Computed values

monoclinic Ba3Ag4Sn2 intermetallic (space group C2/m) by DFT-r2SCAN → average QTAIM atomic volume of Ba 30.0 Å3, average QTAIM atomic volume of Ag 30.7 Å3, average QTAIM atomic volume of Sn 38.4 Å3
monoclinic YZrSe3 (yttrium zirconium selenide) (space group C2) by r2SCAN+rVV10 → average QTAIM atomic volume of Y 14.9 Å3, average QTAIM atomic volume of Zr 14.2 Å3, average QTAIM atomic volume of Se 32.9 Å3
SrRu2C2 (space group Fddd) by DFT-r2SCAN → average QTAIM atomic volume of Sr 16.6 Å3, average QTAIM atomic volume of Ru 15.5 Å3, average QTAIM atomic volume of C 11.3 Å3
monoclinic K2Li2NpSe4 (potassium lithium neptunium selenide) (space group C2/m) by r2SCAN+rVV10 → average QTAIM atomic volume of K 22.1 Å3, average QTAIM atomic volume of Li 3.6 Å3, average QTAIM atomic volume of Np 20.4 Å3, average QTAIM atomic volume of Se 40.0 Å3